First-principles data

1. Y4P2S(01-15) slab (R-3m): r²SCAN surface energy per unit area 0.89 J m⁻²
2. SnCa2O4(101) slab (Pbam): r²SCAN surface energy per unit area 1.17 J m⁻²
3. β-NaFeO2-type SnMgN2(110) slab: r²SCAN (remark: may be polar) surface energy per unit area 1.84 J m⁻²
4. Ga2Nb4C(111) slab (Fd-3m): r²SCAN surface energy per unit area 2.17 J m⁻²